First-principles data

Calculations on a defect pair of a carbon dopant on a silicon site and a hafnium dopant on a silicon site in alpha-quartz silicon dioxide (space group P3221) (charge +1, C1 symmetry, local vibrational mode: the highest of 2, mainly a stretch of O-C) with r²SCAN yield a share of the mode's kinetic energy (on the defect's C) of 0.68, a share of the mode's kinetic energy (on an O 1.25 Å from the defect's C) of 0.25, a share of the mode's kinetic energy (on an O 1.28 Å from the defect's C) of 0.04 and an angle of the motion from the c axis (for the defect's C) of 52 degrees.

With HSE06-D3(BJ)//r2SCAN+rVV10, we obtain for the etch step *ZrF5 + *O + HF(g) + HF(g) → *ZrF5-F + *O-H + HF(g) (HF splitting its H-F bond over ZrF5 and O, with a second HF as the proton's relay) on fluorinated monoclinic ZrO2(-111), with 18.0 F per nm² (periodic slab with a lateral area of 1.33 nm²) (remark: the surface is metastable, as it has a lower form) a computed gap of the thin slab with its surface states (before the step) of 5.85 eV, a highest occupied level of the slab (before the step, relative to vacuum) of -10.49 eV and a lowest unoccupied level of the slab (before the step, relative to vacuum) of -4.64 eV.

With RPBE//rev-vdW-DF2, we obtain for Mo(N(CH3)2)4 adsorbed on Mo(110) precovered with 4.6 NH per nm² (simulation cell of 1.75 nm² in the surface plane) (remark: the same calculation in rev-vdW-DF2 missed its lab check on clean surfaces) an adsorption energy (negative if bound) of 0.49 eV.

Calculations on gaseous ScCp2 (name: bis(cyclopentadienyl)scandium) with ωB97M-V//ωB97X-D3(BJ) (remark: not checked against measurements) yield a vertical ionization energy of 5.27 eV and an adiabatic ionization energy of 5.19 eV.

Calculations on the gas-phase reaction SnI2 → SnI + I with a collision-limit estimate on CCSD(T)//PBE0-D3(BJ) (remark: not checked against measurements; spin-orbit coupling is treated only roughly) yield a log10 of an upper bound on the high-pressure rate constant in s⁻¹ (200 °C) of -12.0, a log10 of an upper bound on the high-pressure rate constant in s⁻¹ (300 °C) of -7.2 and a log10 of an upper bound on the high-pressure rate constant in s⁻¹ (400 °C) of -3.8.

Calculations on SiCl3OCH(CH3)2 on the mixed silicon/titanium-terminated Ti5Si3 (0001) surface with rev-vdW-DF2 (remark: the program warned about an electronic state; some starts fell apart, so it may be short-lived) yield a shortest bond from adsorbate O to surface Ti of 2.19 Å, a shortest bond from adsorbate Si to surface Ti of 2.74 Å, a shortest bond from adsorbate Cl to surface Ti of 2.39 Å, a C-C bond length within the adsorbate of 1.51 Å, a C-O bond length within the adsorbate of 1.49 Å and a O-Si bond length within the adsorbate of 1.70 Å.

With rev-vdW-DF2//r2SCAN+rVV10, we obtain for the reaction [C4H9S]* + HfCl4 → Cl* + [C4H9S]HfCl3 at a full inhibitor layer of butanethiol (bound by BuSH + OH* → C4H9S* + H2O; 5.6 per nm²) on Cu2O(100) model of the Cu native oxide, with 5.6 bridging OH sites per nm² (lateral cell area: 1.43 nm²) (remark: not checked against measurements; from a constrained structure, not a true saddle) a transition-state energy (relative to the separated reactants) of 3.70 eV and an activation barrier (from the adsorbed state) of 3.98 eV.

Calculations on a surface Cu atom (bonded to 9 Cu, and to Cl of the adsorbate; level with the adsorbate-free surface's top heavy atom; one of 6 alike) beside the adsorbed product of the step MoO2Cl* → MoO2* + Cl* (earlier: MoO2Cl2 dissociates at its bond to Cl) on bare Cu(111) (coverage 1.14 per nm²) with r2SCAN on r2SCAN+rVV10 geometries (remark: the product may have lower forms) yield a Bader charge of Cu (ground state) of 0.16 e, a Bader charge of Cu (with the core hole, counting its charge) of 0.66 e and a range of the initial-state Cu 2p3/2 shifts over the like atoms (highest less lowest) of 0.15 eV.